Simulation summary

Compound; Space group; System; Method; Remark; Defect formation energy [eV]
Fe4RhPt; F-43m; neutral O interstitial, 24-atom cell, from the pure elements; r2SCAN; -; 0.61
CuHf2Bi3; P-4m2, #115; neutral Hf self-interstitial (Hf_i), relative to the pure elements, supercell of 24 atoms; HSE06; doubtful: it includes the strain energy of another functional's geometry; 1.56
SrAg6Sn2; P4/mmm; neutral Sn vacancy, 36-atom cell, from the pure elements; r2SCAN; -; 1.30
Na4MoN2O2; P-1, #2; neutral Mo vacancy defect (Vac_Mo), relative to the pure elements, supercell of 36 atoms; mBEEF; doubtful: it includes the strain energy of another functional's geometry; 6.44
HfVAl2; P4/mmm, #123; neutral vanadium vacancy defect (Va_V), relative to the pure elements, supercell of 32 atoms; PET-OMat-S (machine-learned potential); -; 0.68
TiRuAl2; F-43m, #216; neutral Ru-on-Al antisite (Ru_Al) (next to 4 Al and 4 Ru), relative to the pure elements, supercell of 32 atoms; SevenNet-l3i5 (machine-learned potential); -; 0.34
Sc3Cu2Al7; C2/m, #12; neutral Al vacancy defect (Vac_Al) (6-fold site), relative to the pure elements, supercell of 36 atoms; MACE-MPA-0 (machine-learned potential); -; 1.56
Ga6P5Sb; Cm, #8; neutral P vacancy defect (Vac_P) (site 1 of 3), relative to the pure elements, supercell of 36 atoms; SevenNet-l3i5 (machine-learned potential); -; 1.70
NbS2F2; P-1; neutral F vacancy (site 1 of 2), 30-atom cell, from the pure elements; r2SCAN+rVV10; -; 5.14
SnSi7C2Ge6; Imm2; neutral O interstitial, 32-atom cell, from the pure elements; r2SCAN; -; -3.33
HfTaS2Te2; P3m1, #156; neutral Hf-on-Ta antisite (Hf_Ta), relative to the pure elements, supercell of 24 atoms; PET-MAD-S 1.6 (machine-learned potential); doubtful: it includes the strain energy of another functional's geometry; -1.76
ordered CdS0.875Se0.125; P3m1, #156; neutral S vacancy defect (Vac_S) (site 5 of 7), relative to the pure elements, supercell of 48 atoms; HSE06; doubtful: it includes the strain energy of another functional's geometry; 3.02
ScV3B8; P6/mmm, #191; neutral Sc vacancy defect (Va_Sc), relative to the pure elements, supercell of 48 atoms; r2SCAN; -; 4.36
Mg2Pt3Si; R-3m, #166; neutral Mg vacancy defect (Vac_Mg), relative to the pure elements, supercell of 24 atoms; LDA; doubtful: it includes the strain energy of another functional's geometry; 2.47
Ga4AlSb5; I-4m2; neutral Sb-on-Al antisite, 50-atom cell, from the pure elements; r2SCAN+SOC; doubtful: it includes the strain energy of another functional's geometry; 2.05
InAl2Sb3; Pm, #6; neutral In-on-Sb antisite (In_Sb) (site 3 of 6), relative to the pure elements, supercell of 48 atoms; r2SCAN; doubtful; 2.32